Simulation summary

Within PW6B95-D3(BJ)//ωB97X-D3(BJ), an intermediate in the gas-phase ligand-exchange reaction ZrF4 + BH3 → ZrHF3 + BH2F (singlet state, old and new bonds both present) (remark: not checked against measurements) is found to have a H(298 K) − ΣH(free reactants, 298 K) of -71.9 kJ/mol.